Sr$_3$Au$_8$Ga$_3$ (space group C2/m, #12) / r2SCAN / computed band gap with spin-orbit coupling: 0.00 eV
CoAuSn$_2$ (space group P$\bar{3}$m1, #164) / r2SCAN / computed band gap with spin-orbit coupling: 0.00 eV
ZrTiTe$_4$ (space group C2/m, #12) / HSE06 / computed band gap with spin-orbit coupling: 0.00 eV
ε-tantalum mononitride (space group P$\bar{6}$2m, #189) / HSE06 / computed band gap with spin-orbit coupling: 0.00 eV [experiment: band gap = 0 eV (ε, hexagonal, a metal, no gap)]
CoTa$_2$Se$_5$ (space group Cmcm, #63) / r2SCAN+rVV10 / computed band gap with spin-orbit coupling: 0.00 eV
BaPt$_4$Bi$_{12}$ (space group Im$\bar{3}$, #204) / r2SCAN+rVV10 / computed band gap with spin-orbit coupling: 0.00 eV
SrCaAuN (space group Cmcm) / r2SCAN / computed band gap with spin-orbit coupling: 0.06 eV
LiThPt2Ga2 (space group P-3m1) / r2SCAN / computed band gap with spin-orbit coupling: 0.00 eV